Computed values

Formula  Symmetry  System  Functional  Remark  Result
V7TiO12  P1, triclinic  -  r²SCAN+U and HSE06  -  high-frequency dielectric constant 8.64; ionic dielectric constant 17.7; index of refraction 2.94; n_max − n_min 0.821; electronic zero-frequency reflectivity R(0) 0.242; electronic polarizability volume 35.0 Å³ per formula unit
WSrON2  P1, triclinic  -  r²SCAN + SOC  The undoped crystal's own electrons and holes change the coefficient by 10 μV/K or more up to 10¹⁹ per cm³ at 900 K, and the second set's often at heavier doping and lower temperature too. Those values hang on the gap, and on giving electrons and holes the same relaxation time. r2SCAN usually makes a gap too narrow. HSE06 gives these bands a gap of 1.41 eV  conductivity-to-relaxation-time ratio (undoped, most conductive direction, 600 K) 0.0048 ×10¹⁸ per Ω m s; conductivity-to-relaxation-time ratio (undoped, most conductive direction, 900 K) 0.13 ×10¹⁸ per Ω m s; intrinsic conductivity per relaxation time σ/τ at 600 K along the second most conductive axis 0.0033 ×10¹⁸ per Ω m s; intrinsic conductivity per relaxation time σ/τ at 900 K along the second most conductive axis 0.083 ×10¹⁸ per Ω m s; electrical conductivity divided by relaxation time (undoped, third-best conducting axis, 600 K) 0.0017 ×10¹⁸ per Ω m s; electrical conductivity divided by relaxation time (undoped, third-best conducting axis, 900 K) 0.042 ×10¹⁸ per Ω m s
NiGdO2  C2/m, monoclinic  -  PBEsol+U  -  highest polar longitudinal optical phonon frequency 695 cm^-1
Ag2IF·H2O  P2_1, monoclinic  -  r²SCAN+rVV10  -  calculated minimum direct band gap with spin-orbit coupling 1.41 eV
Ga2S3 (gallium(III) sulfide)  I4_1md, tetragonal  -  r2SCAN  signs depend on the cell's orientation  nonlinear optical coefficient d33 6.57 pm/V; nonlinear optical coefficient d31 -2.02 pm/V
Ga4CdAs4Se  R3m, rhombohedral  CB electrons  HSE06 + SOC  -  S (600 K, doping 1e+18 cm⁻³) -242 μV/K; S (600 K, doping 1e+19 cm⁻³) -93 μV/K
Cs3P6N11  P4_132, cubic  -  r2SCAN  -  F_vib including zero-point energy at 50 K 101 meV/atom; F_vib including zero-point energy at 100 K 99 meV/atom; F_vib including zero-point energy at 200 K 90 meV/atom; F_vib including zero-point energy at 298 K 76 meV/atom; F_vib including zero-point energy at 600 K 4 meV/atom; F_vib including zero-point energy at 1000 K -141 meV/atom
C-type lutetium pyrosilicate  -  CB electrons  r²SCAN + SOC  -  maximum PF/τ at 300 K 2.9 ×10¹⁰ W/(m K² s); maximum PF/τ at 600 K 7.9 ×10¹⁰ W/(m K² s); maximum PF/τ at 900 K 14 ×10¹⁰ W/(m K² s)
BeMgTe2  Pmn2_1, orthorhombic  -  r²SCAN+rVV10  -  E_form -0.7 eV per atom
GaOF  P4_12_12, tetragonal  -  r2SCAN  -  ordinary refractive index 1.685; refractive index for polarisation parallel to the c-axis 1.752
Ba3FeN3  P63/m  -  r2SCAN  -  net spin moment 0.0 μ_B/atom
Sr2CN2Cl2  C2/m, monoclinic  T = 300 K  r2SCAN  -  frequency at which the normalised accumulated lattice thermal conductivity for 100 nm crystallites reaches 50% 71 cm^-1; frequency at which the normalised accumulated lattice thermal conductivity for 100 nm crystallites reaches 90% 145 cm^-1
BaSr2F6  I4/mmm  at 300 K  r2SCAN  -  third- to second-order force ratio F3/F2 in percent at classical thermal displacements 21; 100 × τ_4ph⁻¹/τ_total⁻¹ for heat-carrying modes 9; percentage of lattice thermal conductivity from wave-like tunnelling 5
Al2Cu2Te3Se  C2, monoclinic  CB electrons  HSE06 + SOC  -  S (300 K, doping 1e+18 cm⁻³) -285 μV/K; S (300 K, doping 1e+19 cm⁻³) -117 μV/K; S (300 K, doping 1e+20 cm⁻³) -65 μV/K
MoGdO4F  P2_1/c, monoclinic  T = 300 K  r2SCAN  -  lattice thermal conductivity along the a axis within a single 100 nm grain 1.6 W m-1 K-1; lattice thermal conductivity along the b axis within a single 100 nm grain 1.4 W m-1 K-1; c-axis lattice thermal conductivity of a single 100 nm grain 1.9 W m-1 K-1
MgS (magnesium sulfide)  R3m, rhombohedral  T = 300 K  r2SCAN  -  median phonon MFP for thermal transport 73 nm; v_median of heat-carrying phonons 3.3 km s⁻¹; median lifetime of heat-carrying phonons 19 ps
NpO2F2  R-3m  -  r²SCAN+rVV10  without LO-TO splitting  ω_max(Γ) 994 cm^-1
La2OS2  P21/c  holes  HSE06 + SOC  -  S (600 K, doping 1e+18 cm⁻³) 655 μV/K; S (600 K, doping 1e+19 cm⁻³) 457 μV/K; S (600 K, doping 1e+20 cm⁻³) 260 μV/K; S (600 K, doping 1e+21 cm⁻³) 82 μV/K
Mg4Te3Se  R3m, rhombohedral  -  r²SCAN+rVV10  -  cV(298 K) 0.333 kJ/(kg K)
Cu2WS4 (copper tungsten sulfide)  P-42m, tetragonal  T = 600 K  r²SCAN+rVV10  -  a-axis lattice thermal conductivity 4.7 W m-1 K-1; κL,b 4.7 W m-1 K-1; κ_lat (c axis) 0.83 W m-1 K-1
Cu2HgSiTe2Se2  C2  -  r²SCAN+rVV10  -  phonon band center 147 cm^-1; first-moment Debye temperature 283 K; width of the largest phonon bandgap 140 cm^-1; vibrational energy at 0 K 27.4 meV/atom; cV(298 K) 0.245 kJ/(kg K)
MoW3Se8  P-6m2, hexagonal  CB electrons  HSE06 + SOC  -  S (600 K, doping 1e+18 cm⁻³) -644 μV/K; S (600 K, doping 1e+19 cm⁻³) -446 μV/K; S (600 K, doping 1e+20 cm⁻³) -254 μV/K; S (600 K, doping 1e+21 cm⁻³) -96 μV/K
pyrargyrite (silver thioantimonite)  -  -  r²SCAN+rVV10  has imaginary modes  most negative phonon frequency -15 cm^-1; phonon cutoff frequency 333 cm^-1
Be2Na4K2O5  P4_2/mnm, tetragonal  -  r2SCAN  -  calculated energy band gap 3.2 eV